DFT results

crystal & case & method & remark & reverse barrier height, E$_{b}$,rev, from products at infinite separation on the surface [eV] & difference in gas-referenced transition-state energy between the covered and clean surfaces (covered − clean) [eV] \\
\hline
elementary step MoO$_{2}$Cl* → MoOCl* + O* on O-covered Mo(110) with 8.0 preadsorbed O atoms per nm² & lateral cell area: 1.12 nm² & RPBE//rev-vdW-DF2 & the barrier may be too high, as the path starts above the reactants' lowest state; the saddle has no imaginary mode on a rigid slab; the layer rearranges into a higher form than its reference, and a lower one may exist & 0.86 & 1.76 \\